DFT results

When the Y-Au-In compound YAu2In2 in Pmmn is calculated with DFT (r2SCAN), the Y 4d contribution to N(EF) in states per eV per Y atom is 0.41, the Au 5d contribution to N(EF) in states per eV per Au atom is 0.049, the In 5s contribution to N(EF) in states per eV per In atom is 0.061 and the In 5p contribution to N(EF) in states per eV per In atom is 0.21. When CuNiF6 (copper nickel fluoride) in R-3 is calculated with r²SCAN+U, the bulk modulus is 46 GPa. We ran DFT (r2SCAN) on Cs2PbV2O7 (cesium lead vanadium oxide) in R-3m and found that its conduction-band effective mass parallel to the ab plane is 3.3 m_0 and its me* along c is 2.3 m_0. We ran DFT (r2SCAN) on Rb2AgI3 (rubidium silver iodide) in Pnma and found that its Eg (r2SCAN, no SOC) is 3.18 eV. When Rb2NpSi3O9 in P63/m is calculated with r²SCAN+U, the net spin moment is 0.0 μ_B/atom. When the Sc-Hf-Sn compound ScHf2Sn2 in P4/mbm is calculated with DFT (r2SCAN), the worst-axis resistivity scaling figure of merit ρ0 × λ is 27.4 ×10⁻¹⁶ Ω m² and the spin polarization of the current is 26 %. When VCuZn in I4mm is calculated with DFT (r2SCAN), the bulk modulus is 128 GPa. When the Ba-Rh-In compound Ba3Rh2In4 in C2/m is calculated with DFT (r2SCAN), the small-sphere absorption in water over the 400–700 nm range is 25 μm²/μm³ and the small-sphere absorption in water over the 700–1350 nm range is 6.8 μm²/μm³.